First-principles data

tetragonal P42/nmc Hf0.5Zr0.5O2 with Gd substituting 6.25% of the cation sites and charge-compensating vacancies on 1.56% of the O sites, clamped to the polar phase's (111) plane at -1% biaxial strain, in its own lowest orientation, one quasi-random Hf15Zr15Gd2O63 cell | r2SCAN (remark: not checked against measurements; 4f levels left out) | calculated VBM–CBM gap (counting any defect levels): 4.56 eV
an isolated pair of neutral Mg and Xe atoms, lowest electronic state found, relative to the separate atoms | scalar-relativistic MP2 (remark: not checked against measurements) | interatomic potential at 3 Å: 0.403 eV | interatomic potential at 3.25 Å: 0.206 eV | interatomic potential at 3.5 Å: 0.095 eV | interatomic potential at 3.75 Å: 0.034 eV | interatomic potential at 4 Å: 0.003 eV